- Ru/Cu(110) (single adatom): GGA-PBEsol (remark: the same calculation in r2SCAN+rVV10 missed its lab check on metal adatoms; the adatom is metastable, as it's lower once it enters or rearranges the surface) adatom adsorption energy, E_ads = E(slab+atom) − E(slab) − E(atom) -5.108 eV
- InGaZnO4 (amorphous), In atom (bonded to 4 O; to 5 O without the defect; 2.75 Å from the defect) at an O vacancy (charge +2; the missing O was bonded to 2 In, 1 Ga and 1 Zn; nearest metals Zn at 2.5 Å, In at 2.5 Å, Ga at 2.7 Å, In at 2.8 Å and Zn at 3.1 Å): r²SCAN (remark: not checked against measurements; a learned potential made the glass; without the cell's charged background, about 0.2 eV higher per unit of positive charge; with the core hole its sign may differ) ΔEB(In 1s, initial state) with respect to the pristine-film In average -0.22 eV, defect-induced initial-state shift in the In 1s binding energy of the same atom 0.01 eV
- β-Si3N4(0001) with 6.0 NH2 and 6.0 NH per nm², reaction N-H* + ZrCp(NMe2)3 → N-Zr(C5H5)(NMe2)2* + HNMe2 (first ligand exchange), 1.50 nm² cell: RPBE//r2SCAN+rVV10 (remark: r2SCAN+rVV10 missed its lab check on barriers) barrier height referenced to the adsorbed state 1.95 eV, saddle-point energy relative to the separated reactants 2.45 eV, reverse barrier from the adsorbed products 0.12 eV
- cobalt silicide CoSi2 [Fm-3m], fluorite phase, compressive loading parallel to [100], uniaxial stress condition: RPBE (remark: past the first instability in r2SCAN) compressive Cauchy stress at a compressive strain of 14% 37.2 GPa, compressive Cauchy stress at a compressive strain of 16% 48.0 GPa, compressive Cauchy stress at a compressive strain of 18% 60.7 GPa, compressive Cauchy stress at a compressive strain of 20% 75.8 GPa, compressive Cauchy stress at a compressive strain of 22% 93.1 GPa, compressive Cauchy stress at a compressive strain of 24% 112.5 GPa
- amorphous In-Ga-Zn-O (In:Ga:Zn = 2:1:3), Zn atom (bonded to 5 O; to 6 O without the defect; 2.62 Å from the defect) at an O vacancy (charge 0; the missing O was bonded to 1 In, 1 Ga and 2 Zn; nearest metals Ga at 1.7 Å, In at 1.9 Å, Zn at 2.0 Å, Zn at 2.6 Å and Ga at 2.8 Å): r²SCAN (remark: not checked against measurements; a learned potential made the glass; it may ionize in a larger cell; with the core hole its sign may differ) ΔEB(Zn 1s, initial state) with respect to the pristine-film Zn average -0.31 eV, defect-induced initial-state shift in the Zn 1s binding energy of the same atom 0.16 eV
- substitutional P on the Si site at the coherent C54 TiSi2(001)/O-terminated α-quartz SiO2(0001) interface, substituting for Si 1.5 Å from the interface plane, one solute atom per 0.59 nm², matched at 1:1 surface cells, rotated by 0.1°, SiO2 strained by -2.9% and -3.4%, with a the shortest axis and c the longest: r²SCAN (remark: not checked against measurements; an idealized interface, with no sites tried inside the SiO2) segregation energy relative to a substitutional site in bulk TiSi2 (negative = favorable segregation) -0.34 eV
- AlN(10-10) surface with one NH2 on every surface Al atom and one H on every surface N atom, etch step *Al + *NH2 + HF(g) + H2O(g) → *Al-F + H2O(g) + NH3(g) (HF turning NH2 into NH3, with H2O as the proton's relay), periodic slab with a lateral area of 0.93 nm²: transition-state theory on HSE06-D3(BJ)//r2SCAN+rVV10 (remark: not checked against measurements) log10 of the rate constant of crossing the barrier in s⁻¹ (from an intermediate, 25 °C) 5.2, log10 of the rate constant of crossing the barrier in s⁻¹ (from an intermediate, 250 °C) 8.5, log10 of the rate constant of crossing the barrier in s⁻¹ (from an intermediate, 600 °C) 10.2
- H_i in a-In-Zn-O (In:Zn = 1:2), mean over samples: HSE06 (relaxed in HSE06) + transition-state theory with r2SCAN prefactors (remark: a learned potential made the glass; the activation energy is too high, to judge by measurements) defect diffusivity at 100 °C in charge state +1, as log10(D in cm²/s) -17.9, defect diffusivity at 200 °C in charge state +1, as log10(D in cm²/s) -14.3, defect diffusivity at 300 °C in charge state +1, as log10(D in cm²/s) -12.0, defect diffusivity at 400 °C in charge state +1, as log10(D in cm²/s) -10.4
- TiN(001)/m-HfO2(010)/TiN(001) (+7.5 O/nm²), F on O's site (1.6 Å into the monoclinic HfO2(010) from the electrode's outer plane; nearest its centre are F at 0.0 Å, Ti at 2.0 Å and Hf at 2.0 Å) in a stack: PBEsol on r2SCAN geometries (remark: atoms' shifts narrowly missed their lab check; one small model of the interface) defect-induced O 1s core-level binding-energy shift without final-state effects, for an individual atom 2.8 Å from the defect centre 0.01 eV, defect-induced N 1s core-level binding-energy shift without final-state effects, for an individual atom 2.8 Å from the defect centre 0.09 eV, defect-induced N 1s core-level binding-energy shift without final-state effects, for an individual atom 2.9 Å from the defect centre 0.11 eV, defect-induced O 1s core-level binding-energy shift without final-state effects, for an individual atom 2.9 Å from the defect centre 0.04 eV, defect-induced Ti 2p core-level binding-energy shift without final-state effects, for an individual atom 3.0 Å from the defect centre 0.01 eV, defect-induced O 1s core-level binding-energy shift without final-state effects, for an individual atom 3.1 Å from the defect centre 0.03 eV
- HfO2 [Pca21], F on O's site next to Si on Hf's site, in its lowest form at each charge: HSE (remark: not checked against measurements) lowest principal value of the force dipole tensor at defect charge q = +1, Fermi level at the top of the valence band (positive when it dilates the crystal) -0.6 eV, second-largest principal value of the elastic dipole tensor Pij at q = +1 with the Fermi level at the valence band edge (positive sign for expansion) 9.6 eV, P_max(q = +1, EF = E_VBM), largest eigenvalue of the elastic dipole tensor (positive = expansion) 9.9 eV
- bare TiN(100) surface, reaction [C5H7O2]* + Hf(NMe2)4 → NMe2* + [C5H7O2]Hf(NMe2)3* (Hf(NMe2)4 = tetrakis(dimethylamido)hafnium) at a full inhibitor layer of acetylacetone (enol) (bound by Hacac → C5H7O2* + ½ H2; 3.4 per nm²), less one molecule per cell,, lateral cell area: 1.78 nm²: optB88-vdW//r2SCAN+rVV10 (remark: not checked against measurements) ETS − E(separated reactants) 0.81 eV, surface reaction barrier starting from the adsorbed state 1.73 eV
- gas-phase dissociative electron attachment e⁻ + GeCl3(dmae) → GeCl3 + dmae⁻, dmae: 2-dimethylaminoethoxo: ωB97M-V//ωB97X-D3(BJ) (remark: not checked against measurements) 0 K thermochemical threshold energy 2.03 eV
- a free-standing (111) film of 5 cation layers cut from monoclinic (P21/c) ZrO2, at -3% biaxial strain, bare: r2SCAN+rVV10 (remark: this method missed its lab check) relative change in interlayer spacing from the bulk value for cation layers 1 and 2 (layer 1 at the surface, mean of the two faces) 0.6 %, relative change in interlayer spacing from the bulk value for cation layers 2 and 3 (layer 1 at the surface, mean of the two faces) 0.6 %
- polar orthorhombic (Pca21) ZrO2 with Y on 6.25% of the cation sites, Ce on 3.12% of the cation sites and compensating vacancies on 1.56% of the O sites, stress-free, one quasi-random Zr29Y2CeO63 cell, single domain, axis 1 the long one and 3 along the polarization as counted from fluorite: r2SCAN+rVV10 (remark: not checked against measurements) elastic constant C11 353 GPa, elastic constant C22 372 GPa, elastic constant C33 369 GPa, elastic constant C23 125 GPa, elastic constant C13 114 GPa, elastic constant C12 142 GPa
- 6-cation-layer unsupported (001) slab of anatase TiO2 (space group I41/amd), 2 by 2 cell, each surface having taken up 3 HCl for every 57 Å²: r2SCAN+rVV10 (remark: not checked against measurements; sensitive to the arrangement of H) avg. O bond length (O CN = 3, higher-E_vac side) 1.96 Å, average Bader charge of O bonded to 3 cations at the surface with the higher vacuum level -1.18 e, mean bond distance of OH bridging 2 cations on the side with the higher vacuum level 2.05 Å, average net Bader charge of OH with 2 cation neighbors at the higher-vacuum-level surface -0.62 e, ⟨d(H2O–cation)⟩ for H2O bound to 1 cation (higher-vacuum-level surface) 2.14 Å, average H2O Bader charge on the termination with the higher vacuum level (species bound to 1 cation) 0.03 e
- Al [Fm-3m], H atoms dispersed at random in the lattice interstices, 5.8 defects per 100 lattice sites: GGA-PBEsol density of states at the Fermi level 0.38 states/(eV atom)